Calculated properties

Ga5P2As2Sb (C2) | r²SCAN | effective mass of electrons: 0.07 m_0
ordered Al₀.₇₅In₁.₂₅O₃ (Imm2, no. 44) | r²SCAN+D3(BJ) | effective mass of electrons: 0.25 m_0
MoWVReTe₈ (Cm, no. 8) | rev-vdW-DF2 | effective mass of electrons: 0.90 m_0
AlIn₂B₃P₃Sb₃ (P31m, no. 157) | GGA-PBEsol | effective mass of electrons: 0.27 m_0
CsRbInBiI₆ (F4̄3m, no. 216) | GGA-PBEsol | effective mass of electrons: 0.10 m_0
TeP₂O₆F₂ (P3̄, no. 147) | N12-SX | effective mass of electrons: 1.25 m_0
Ge2STe (Pmc21) | HISS (remark: doubtful) | effective mass of electrons: 0.23 m_0
ZrTeHI (R3m, no. 160), nanosheet, 1 monolayer | DFT-LDA | effective mass of electrons: 1.22 m_0
InAt₃ (C2/m, no. 12) | r²SCAN+D3(BJ) (remark: doubtful) | effective mass of electrons: 0.67 m_0
Sn3GeSSe7 (Cm), sheet, 2 layers | rVV10 (remark: doubtful: the gap is so narrow that the bands may be inverted) | effective mass of electrons: 0.30 m_0
CsCdAs (P4/nmm, no. 129) | HISS | effective mass of electrons: 0.24 m_0
AgSbHF5 (I4mm) | r²SCAN (remark: doubtful) | effective mass of electrons: 0.47 m_0
ZrSn₂S₄Se₂ (C2/m, no. 12), nanosheet, number of layers: 2 | HISS | effective mass of electrons: 0.76 m_0
ZnInAsTe (R3m, no. 160) | MS0 | effective mass of electrons: 0.04 m_0
SnAt₂ (P6₃mc, no. 186), nanosheet, number of layers: 2 | TASK | effective mass of electrons: 0.23 m_0
SbSeCl (C2/m), sheet, 2 layers | r²SCAN+D3(BJ) (remark: doubtful) | effective mass of electrons: 0.28 m_0